{"formula": "calcium iron lead oxide (Ca₃Fe₂PbO₉)", "sg": "P3̄m1, #164", "case": "using the Ba₃Fe₂PbO₉ cell parameters", "xc": "r2SCAN meta-GGA", "density of states N(E) averaged over approximately EF ± 0.4 eV [states/eV per atom]": 0.124, "spin polarization around the Fermi energy [%]": 64.72, "largest on-site spin moment [μB]": 3.364}